{"compound": "bare NiSi(010), in the setting Pnma, whose b is the shortest axis", "system": "surface Si atom (bonded to 4 Ni and Si, and to C of the adsorbate; level with the adsorbate-free surface's top heavy atom) beside intact adsorbed Mo(CO)6, coverage 0.89 per nm²", "method": "PBEsol ΔSCF on r2SCAN+rVV10 geometries", "remark": "its lab check passed, but had no case like this; the thin slab distorts; the surface is metastable, as it has a lower form; at best metastable, as a reacted form is lower; a bond of the surface opens", "Si 2p3/2 BE (vs. E_F, one-point calibration to experiment) [eV]": 99.44, "Si 2p3/2 CLS relative to the substrate component [eV]": -0.33}
{"compound": "monoclinic HfO2", "space_group": "P21/c", "system": "As on Hf's site, net spin 1 μB at charge -2 and 0 μB at charge -3", "method": "DD-r2SCAN", "remark": "one charge is never the lowest (negative U); the same atoms are lower as another defect; the host also self-traps holes; such values missed their lab check", "E_em for hole capture at q = -3 (vertical, if radiative) [eV]": 4.37}
{"compound": "loss of one Cl atom from adsorbed CH3Cl to the surface, forming CH3* and Cl*, on Si-terminated TiSi2 (C54) (111)", "method": "rev-vdW-DF2", "remark": "this method missed its lab check", "activation energy from the adsorbed reactant [eV]": 0.88, "TS energy vs. gas-phase reactant [eV]": 0.57}
{"compound": "amorphous InGaZnO4 cooled from the melt at 270 K/ps", "system": "O atom (bonded to 1 Ga and 3 Zn; 1.71 Å from the defect) at interstitial H (charge +1; as a hydroxyl; nearest metals Ga at 2.3 Å, Zn at 2.5 Å, Zn at 2.6 Å, Ga at 2.6 Å and Zn at 2.8 Å)", "method": "r²SCAN", "remark": "such values missed their lab check; a learned potential made the glass; includes a lasting rearrangement of the glass", "¹⁷O quadrupolar coupling constant C_Q [MHz]": -1.57, "EFG tensor asymmetry": 0.39}
{"compound": "polar orthorhombic (Pca21) ZrO2 with La on 12.5% of the cation sites and compensating vacancies on 3.12% of the O sites", "system": "(001) film at +2% biaxial strain, one quasi-random Zr28La4O62 cell", "method": "r2SCAN+rVV10", "remark": "not checked against measurements; the polar phase is strongly distorted", "mean strain-clamped static permittivity, electronic plus ionic": 35.2, "static dielectric constant perpendicular to the film plane at constant strain": 44.3, "one third of the trace of the optical dielectric tensor": 4.91, "clamped static relative permittivity along a (long axis)": 24.6, "clamped static relative permittivity along b": 36.7, "static k value along the polar c axis at fixed strain": 44.3}
{"compound": "(0001) face of low quartz (α-SiO2), terminated by geminal silanols at 9.7 per nm²", "system": "C atom (in C12H31N4W; bonded to 3 H and N; C-N 1.45 Å; one of 2 alike) of reacted W(NtBu)2(NMe2)2 (turned into C12H31N4W (with H from the slab, on O)), coverage 0.70 per nm²", "method": "PBEsol ΔSCF on r2SCAN+rVV10 geometries", "remark": "not checked against measurements; other products may be lower", "core-level C 1s binding-energy shift (relative to C bonded to 3 H and N in gaseous W(NtBu)2(NMe2)2) [eV]": -0.32}
{"compound": "gas-phase dissociative ionization e⁻ + WOCl4(NCMe) → WOCl3(NCMe) + Cl⁺ + 2 e⁻", "system": "NCMe: acetonitrile", "method": "ωB97M-V//ωB97X-D3(BJ)", "remark": "not checked against measurements", "thermochemical threshold E_th(0 K) [eV]": 15.36}
{"compound": "Si", "system": "substitutional Be dopant, charge -1, C3v but nearly Td symmetry, local vibrational mode: the highest of 2, mainly a stretch of Si-Be, degenerate", "method": "r²SCAN", "remark": "a nearby empty level may soften the modes too much", "ν_harm [cm^-1]": 589, "harmonic mode frequency ω at a supercell size of 64 sites [cm^-1]": 575, "harmonic wavenumber for ²⁸Si → ³⁰Si substitution at a site 2.20 Å from the Be atom of the defect [cm^-1]": 586}
{"compound": "β-Si3N4(0001) with 6.0 OH and 6.0 NH per nm², carrying the product of O-H* + MoO2(acac)2 → O-MoO2(acac)* + Hacac", "system": "H2 adsorbed, 1.50 nm² cell", "method": "transition-state theory on r2SCAN+rVV10", "remark": "not checked against measurements; the slab has a lower form", "log₁₀ of the Arrhenius prefactor for desorption of the intact molecule, in s⁻¹, at 250 °C": 12.2, "log10(k_des/s⁻¹) for molecular desorption at 150 °C": 12.7, "log10(k_des/s⁻¹) for molecular desorption at 250 °C": 12.6, "log10(k_des/s⁻¹) for molecular desorption at 350 °C": 12.5, "log10(k_des/s⁻¹) for molecular desorption at 450 °C": 12.4}
{"compound": "gas-phase dissociative ionization e⁻ + MgCpH → MgCp⁺ + H + 2 e⁻", "method": "B2GP-PLYP-D3(BJ)//ωB97X-D3(BJ)", "remark": "not checked against measurements", "thermochemical threshold E_th(0 K) [eV]": 9.51}
{"compound": "perovskite SrTiO3 with 3 Ba for Sr in 4 formula units", "system": "lowest arrangement found, (001) film at -2% biaxial strain, space group P4mm, pseudocubic axes a ≤ b", "method": "GGA-PBEsol", "remark": "the same calculation in PBEsol on the r2SCAN+rVV10 structure missed its lab check; for one orientation of the dopants", "optical dielectric constant ε_opt (E ∥ a)": 6.30, "ion-clamped dielectric constant along b": 6.30, "ε^∞_cc": 5.48}
{"compound": "cubic Rh2P", "space_group": "Fm-3m, No. 225", "system": "(111) top surface, current in that plane and perpendicular to [10-1], single crystal with fully diffuse surfaces", "method": "r2SCAN + a Boltzmann size-effect model", "remark": "not checked against measurements; its bulk resistivity comes from a calculation that missed its lab check", "resistivity at 295 K for a film thickness of 5 nm [micro-ohm cm]": 12.0, "resistivity at 295 K for a film thickness of 10 nm [micro-ohm cm]": 8.28, "resistivity at 295 K for a film thickness of 20 nm [micro-ohm cm]": 6.14}